Simulation summary

A surface Hf atom (bonded to 6 O, and to Cl of the adsorbate; 1.6 Å below the adsorbate-free surface's top heavy atom; one of 2 alike) beside reacted SOCl2 (split into ClOS (on Hf and O) and Cl (on Hf)) on (-111)-oriented monoclinic HfO$_{2}$ after surface hydroxylation (2.3 × 10¹⁴ terminal and 2.3 × 10¹⁴ bridging OH groups/cm²) (θ = 0.76 nm⁻²) was studied in PBEsol ΔSCF on r²SCAN+rVV10 geometries (remark: its lab check passed, but had no case like this; its calibration, in a metal, may not carry over; other products may be lower; less sure for a transition metal in a compound), where its hafnium 4f7/2 ionisation energy referred to the adsorbate-free surface's vacuum level after calibration against a single measured line equals 21.15 eV.